{"compound": "amorphous HfO2", "system": "one Kr atom, at one cell's bottleneck, in a ring of 6 Hf and 6 O atoms, centred 0.51 Å from the nearest atom of the undisturbed glass, closest contact Kr to Hf 2.55 Å", "method": "rev-vdW-DF2 on r2SCAN+rVV10 geometries", "remark": "not checked against measurements; a learned potential made the glass; bonds of the glass change; one of the path's saddles is unconfirmed, so the barrier may be too low; a lower path may be missing", "barrier to permeation (highest point of the easiest path through the glass, relative to the free gas) [eV]": 6.41, "barrier to diffusion (highest point of the easiest path through the glass, relative to the lowest site) [eV]": 3.30}
{"compound": "non-crystalline silicon oxycarbide containing 9 atom % C but no H (simulation cell Si₄₂C₁₀O₆₄)", "system": "one triplet O2 molecule, in the ring of 9 Si and 9 O atoms forming one cell's bottleneck, centred 2.45 Å from the nearest atom of the undisturbed network, closest approach 2.53 Å (O to O)", "method": "r2SCAN on r2SCAN+rVV10 geometries", "remark": "not checked against measurements; the glass is a bond-switching model; the search can miss sites where the gas takes an electron or reacts", "barrier to permeation (highest point of the easiest path through the glass, relative to the free gas) [eV]": 0.31, "barrier to diffusion (highest point of the easiest path through the glass, relative to the lowest site) [eV]": 0.41}